Calculated properties

Within GGA-PBE, neutral antisite Ni on the Co sublattice (Ni(Co)) in Co1 Ni1 Si1 (No. 216) (pure-element reservoirs, 24-atom supercell) is found to have a defect formation energy of -0.43 eV.

Within vdW-DF-cx, a neutral P vacancy (V(P)) (site 3 of 3) in ordered Ga₀.₅Al₀.₅P₀.₅As₀.₅ (No. 25) (pure-element reservoirs, 24-atom supercell) (remark: doubtful: it includes the strain energy of another functional's geometry) is found to have a defect formation energy of 3.28 eV.

The neutral Zr self-interstitial (Zrᵢ) in ordered Hf₀.₇₅Zr₀.₂₅O₂ (No. 25) (pure-element reservoirs, 24-atom supercell) was studied in optB86b-vdW (remark: doubtful: it includes the strain energy of another functional's geometry), where its defect formation energy equals 2.96 eV.

Within GGA-PBEsol, neutral interstitial H (Hᵢ) in palladium silicide (No. 157) (Si-rich limit, 27-atom supercell) is found to have a defect formation energy of 0.56 eV.

A neutral Nb vacancy (V(Nb)) in ordered Ta₀.₅Nb₀.₅N (No. 44) (pure-element reservoirs, 32-atom supercell) was studied in LDA, where its defect formation energy equals 4.00 eV.

Within PET-OMAD-S (machine-learned potential), a neutral Mo vacancy in MoP (P3m1) (36-atom cell, Mo-rich) is found to have a defect formation energy of 1.95 eV.

A neutral Mo vacancy (V(Mo)) (next to 6 S) in Mo2 S4 Se2 W1 (No. 156) (pure-element reservoirs, 36-atom supercell) was studied in LDA (remark: doubtful: it includes the strain energy of another functional's geometry), where its defect formation energy equals 7.00 eV.

Within SevenNet-0 (machine-learned potential), the neutral Se self-interstitial (Seᵢ) in Se2 Te2 V1 W1 (No. 187) (pure-element reservoirs, 24-atom supercell) (remark: doubtful: it includes the strain energy of another functional's geometry) is found to have a defect formation energy of 1.26 eV.

A neutral H interstitial in TiNbAl6 (C2/m) (24-atom cell, from the pure elements) was studied in LDA (remark: doubtful: it includes the strain energy of another functional's geometry), where its defect formation energy equals -0.15 eV.

Within r2SCAN+rVV10, a neutral S vacancy (V(S)) (site 4 of 4) in ordered W₀.₇₅Mo₀.₂₅STe (No. 6) (pure-element reservoirs, 24-atom supercell) (remark: doubtful: it includes the strain energy of another functional's geometry) is found to have a defect formation energy of 2.65 eV.

A neutral Li interstitial in CsGaTe2 (C2/c) (32-atom cell, from the pure elements) was studied in r2SCAN+rVV10 (remark: doubtful: it includes the strain energy of another functional's geometry), where its defect formation energy equals 0.32 eV.

Within MACE-MPA-0 (machine-learned potential), a neutral Bi vacancy in rock-salt YBi (Fm-3m) (32-atom cell, Y-rich) is found to have a defect formation energy of 0.81 eV.